Simulation summary

TaV3O8 (C2); r2SCAN+U; theoretical direct band gap 0.47 eV
PtSc2ZrO6 (platinum scandium zirconium oxide) (C2/m); r²SCAN; theoretical direct band gap 1.90 eV
Ba3RuNb4O15 (P4/mbm); r²SCAN; theoretical direct band gap 0.54 eV; theoretical band gap in the presence of spin-orbit coupling 0.51 eV
CsEu2F7 (C2/m); HSE; theoretical direct band gap 5.09 eV
Cu2ZnMn(AsO4)2 (C2/m); HSE; theoretical direct band gap 1.76 eV; calculated density 5.43 g cm⁻³; formation energy ΔEcp relative to the most competing phases 61 meV per atom
Bi2O3 (bismuth oxide) (P-3m1); HSE; theoretical direct band gap 2.43 eV [experiment: Bi2O3 (β, tetragonal, P-421c): band gap = 2.58 eV]
KCu3O4 (potassium copper oxide) (C2/m); HSE; theoretical direct band gap 2.05 eV
Mg3VO4 (magnesium vanadium oxide) (Cmm2); HSE; theoretical direct band gap 3.14 eV
MgBe3GeB3P3O18 (P-6c2); HSE; theoretical direct band gap 7.05 eV; calculated density 3.00 g cm⁻³; formation energy ΔEcp relative to the most competing phases 48 meV per atom
NaMnO2 (sodium manganese oxide) (P21/c); r2SCAN+U; theoretical direct band gap 1.38 eV
Ba2AsN3 (Cmcm); HSE; theoretical direct band gap 2.89 eV
Y2ZrSnO6 (yttrium zirconium tin oxide) (C2); HSE; theoretical direct band gap 3.14 eV; theoretical band gap in the presence of spin-orbit coupling 2.99 eV
Rh2S3 (R-3c); HSE; theoretical direct band gap 1.43 eV [experiment: Rh2S3 (orthorhombic, Pbcn): band gap = 0.8 eV (thermal gap)]
RbNaCrSe2 (rubidium sodium chromium selenide) (P21/m); HSE; theoretical direct band gap 2.66 eV
CuHf2O5 (copper hafnium oxide) (Pnma); r²SCAN; theoretical direct band gap 1.47 eV
MgReF6 (magnesium rhenium fluoride) (R-3); HSE; theoretical direct band gap 5.74 eV